According to GGA-PBE, YGa2 in P6/mmm (+3.6% biaxial strain in the (0001) plane, other dimensions held) has an electronic DOS in a window of about ±0.2 eV centered on the Fermi energy of 0.513 states/eV per atom and an average vF of 5.619 10⁵ m/s.